Calculated properties

Formula	Space group	Case	experiment	Theory	Result
orthorhombic Rb3AsSe4	Pnma	-	-	HSE06	volume per atom 36.2 Å³ per atom
monoclinic Rb4CuPdS4	C2/m	-	-	r2SCAN+rVV10	enthalpy of formation -0.98 eV atom⁻¹
tetragonal Li5Ba4B30	P4/m	-	-	r2SCAN	crystallographic density D_x 3.84 g/cc; decomposition energy (negative if stable) 37 meV atom⁻¹; E_coh 5.57 eV atom⁻¹; DOS at the Fermi level 0.06 per eV per atom
triclinic InSbSiSe5	P-1	-	-	r2SCAN+rVV10	enthalpy of formation -0.48 eV atom⁻¹
orthorhombic Lu2O3	Pnma	-	Lu2O3 (Ia-3): density 9.42 g/cm³ (theoretical density)	r2SCAN	crystallographic density D_x 10.10 g/cc; E_coh 7.24 eV atom⁻¹
orthorhombic NiHf2O6	P21212	-	-	r2SCAN+U	crystallographic density D_x 8.45 g/cc; decomposition energy (negative if stable) 142 meV atom⁻¹
monoclinic ordered MnSn0.5Ge0.5	P21/m	-	-	r2SCAN	crystallographic density D_x 6.80 g/cc; decomposition energy (negative if stable) 53 meV atom⁻¹; E_coh 3.48 eV atom⁻¹; DOS at the Fermi level 0.39 per eV per atom
monoclinic CuIrO3	P21	-	-	r2SCAN	net magnetization 0.00 μ_B/atom
CoGeMoSe6	P21/c	-	-	r2SCAN+rVV10	volume per atom 23.4 Å³ per atom
TaNb4Fe4Si4	I4/m	(210) surface	-	r2SCAN	specific surface energy 2.70 J/m2
monoclinic Fe4AlGeO8	Cm	-	-	r2SCAN	enthalpy of formation -1.86 eV atom⁻¹
orthorhombic ScGeNbO6	Pbcn	-	-	r2SCAN	net magnetization 0.00 μ_B/atom
trigonal HfVZn2	P3m1	-	-	r2SCAN	volume per atom 16.1 Å³ per atom
trigonal RbKBa5MgFe4W2O19	P3m1	-	-	r2SCAN	volume per atom 14.9 Å³ per atom
orthorhombic ScIrS3	Pnma	-	-	r2SCAN+rVV10	enthalpy of formation -1.23 eV atom⁻¹
Ba2AuAs	Fm-3m	(111) surface	-	r2SCAN	E_vac − E_VBM 3.06 eV
trigonal Cu15Fe3Sc16AlSnO38N	P3	-	-	r2SCAN+U	crystallographic density D_x 4.66 g/cc
CuMg4O5	I4/mmm	-	-	r2SCAN	enthalpy of formation -2.49 eV atom⁻¹
orthorhombic Rh2Pd3Bi4	Cmcm	-	-	r2SCAN+rVV10	net magnetization 0.00 μ_B/atom
cubic Au3SbSe4	Pm-3m	-	-	r2SCAN+rVV10	crystallographic density D_x 10.12 g/cc; decomposition energy (negative if stable) 262 meV atom⁻¹; E_coh 3.01 eV atom⁻¹; DOS at the Fermi level 0.52 per eV per atom
orthorhombic LuFe2GeC	Cmcm	-	-	r2SCAN	decomposition energy (negative if stable) 22 meV atom⁻¹; DOS at the Fermi level 0.26 per eV per atom
tetragonal Hg2AsBr	I-42d	(101) surface plane	-	r2SCAN+rVV10	specific surface energy 0.23 J/m2
tetragonal Cr5CoGa2	P4/mmm	-	-	r2SCAN	volume per atom 13.1 Å³ per atom
hexagonal Zr3Nb2Ge3	P63/mcm	-	-	r2SCAN	crystallographic density D_x 7.56 g/cc; decomposition energy (negative if stable) 19 meV atom⁻¹; E_coh 6.00 eV atom⁻¹; DOS at the Fermi level 0.56 per eV per atom